Simulation summary

Crystal	Symmetry	Case	Functional	Remark	Result
Sn interstitial in a-La2O3	-	charge 0, mean over cells' lowest sites	DFT-r2SCAN	a learned potential made the glass	Sn Bader charge 0.20 e; N↑ − N↓ 0.0 μB
gallium zinc oxide (amorphous, 5 Ga per 1 Zn)	-	Ga atom (bonded to 4 O; 2.61 Å from the defect) at an O vacancy with one H 3.9 Å away (charge +1; as H on metal; the missing O was bonded to 3 Ga; the metals nearest to the vacant site are Ga at 1.8 Å, Ga at 2.1 Å, Ga at 2.4 Å, Ga at 2.9 Å and Ga at 3.2 Å)	HSE06 on r2SCAN geometries	such values missed their lab check; a learned potential made the glass	⁷¹Ga quadrupole coupling constant (C_Q) 22.2 MHz
near-interface V_As in a pseudomorphic In0.5Ga0.5P/GaAs(001) heterostructure	-	4.9 Å into the GaAs from interface 1, at a site bonded to 4 Ga	DFT-HSE06	one site in one model; this method missed its lab check; includes rebonding	mass-weighted distortion ΔQ (+1/-1) 16.4 amu^½ Å
β-Si3N4(0001) (OH: 6.0 nm⁻², NH: 6.0 nm⁻²)	-	band of the symmetric Hf-N stretch of N bonded to two C and Hf (mixed with the rock of CH3 bonded to N; symmetric N-C stretch of CH3 bonded to N; one mode per cell) at the reacting site after the step O-H* + Hf(NMe2)4 → O-Hf(NMe2)3* + HNMe2, 1.5 nm² cell	rev-vdW-DF2	the product may have lower forms	average bond length for the stretching mode 2.022 Å
α-cristobalite SiO2(101) surface with 4.9 single silanol groups/nm²	-	reaction O-Ta(NMe2)4* → O-TaH(NMe2)3* + MeN=CH2 (β-hydride elimination; following O-H* + Ta(NMe2)5 → O-Ta(NMe2)4* + HNMe2; the grafted Ta is bonded to one O of the surface), 1.63 nm² cell	r2SCAN+rVV10	not checked against measurements; a lower path may exist; the saddle may be that of another motion	energy barrier 1.83 eV; activation barrier for the reverse reaction, starting from the adsorbed products 0.11 eV; effective activation barrier E_eff (maximum height of any state above any preceding state, desorption included) 2.24 eV
interstitial Cl in amorphous In-Ga-Zn oxide (In:Ga:Zn = 2:1:1)	-	mean over sites, Fermi level at the conduction band minimum, against ½Cl2	DFT-r2SCAN	a learned potential made the glass; not checked against measurements	formation energy in charge state -1 -0.98 eV
cubic Sc2O3	Ia-3	F substitutional on O, net spin 0 μB at charge +1 and 1 μB at charge 0	HISS + one-dimensional multiphonon theory with HSE06 coupling	from an extrapolated curve; other routes probably dominate; such values missed their lab check badly, and real capture can be far faster	electron capture cross section by direct multiphonon emission at 300 K for the defect in charge state +1 1.3e-15 cm²
ordered GeSe0.75S0.25	P-1	Ag substitutional on Ge, an ordered alloy, on the 2i site with 1 S + 2 Se neighbours at a mean 2.53 Å	DD-RSH-CAM	this charge state isn't settled	shortest Ag–S separation, defect charge -1 2.53 Å; off-center distance of the Ag dopant, charge state -1 0.29 Å